Computed values

Calculations on tungsten(IV) selenide (R3m) (in the WS2 lattice) with DFT-HSE06 yield a calculated energy gap of 1.1 eV. Experiment gives unstrained WSe2 (2H) a band gap of 1.2 eV (indirect, bulk, approximate).